Simulation summary

Compound  Space group  System  Theory  Remark  Result
AsTe2  P-3m1, No. 164  -  r²SCAN  -  unit cell dimension a 4.205 Å; lattice parameter c 5.485 Å; volumetric mass density 6.527 g cm⁻³; average nearest-neighbour interatomic distance 2.936 Å
PbSiO4  P2/c  -  GGA-PBEsol  without LO-TO splitting  top zone-centre optical mode 793 cm-1
Be4Te3O  P-43m, No. 215  -  MACE-MPA-0 (machine-learned potential)  -  mean atomic volume 17.5 Å^3/atom
Ti2W3N5  P-6m2  -  SCAN  -  mean atomic volume 9.9 Å^3/atom
CaMgSeS  Amm2, No. 38  -  GGA-PBEsol  -  mean atomic volume 23.4 Å^3/atom
Sn3S2Se4  P-3m1, No. 164  +1.5% biaxial strain in the (0001) plane  DFT-LDA  doubtful: it relaxed to a cell whose proportions differ from the given one's by over 8%  mean atomic volume 23.8 Å^3/atom
HgAlSBr  P3m1  on the lattice of HgAlSCl  HSE06+D3  -  lowest zone-center optical phonon frequency (negative if imaginary) 16.79 cm-1
V2Ir3Ga  P4/mmm, No. 123  -  GGA-PBEsol  -  K0 279 GPa
Ba2Nb2O7  C2/m  -  PET-OMAD-S (machine-learned potential)  -  G_Hill 16.18 GPa; E_Hill 43.94 GPa; polycrystalline Poisson's ratio ν (Hill average) 0.357; longitudinal sound speed in the polycrystalline material 4.120 km s⁻¹; shear sound speed (polycrystalline) 1.940 km s⁻¹; Debye temperature ΘD from the average sound velocity 239.1 K
GaAl3N2Sb2  P-4m2  -  GGA-PBEsol  -  calculated band gap 0.00 eV
Mo2NiGa  F-43m, No. 216  on the lattice of Fe2NiGa  PBEsol+SOC  -  near-Fermi-level density of states (DOS, window half-width ≈ 0.2 eV) 0.947 states/eV per atom; maximum local spin moment 0.001 Bohr magnetons
Cs2AuCl  R-3m, No. 166  -  WC  -  calculated direct gap Eg,dir 3.288 eV
Ta4Pd  I4/mmm, No. 139  -  EAM (force field)  -  mean atomic volume 17.9 Å^3/atom
MgHfN2  I4_1/amd, No. 141  -  optB88-vdW  -  mean atomic volume 11.4 Å^3/atom
Hg5S4Te  R3m, No. 160  -  PBEsol+D3(BJ)  -  mean atomic volume 26.6 Å^3/atom
Cs2Ca2AsP  P4mm  -  DD-r2SCANH  -  calculated band gap 2.76 eV